First-principles data

Compound & Symmetry & Functional & Computed band gap [eV] \\
\hline
lithium barium aluminum nitride LiBaAl3N4 & Cm, #8 & HSE & 3.14 \\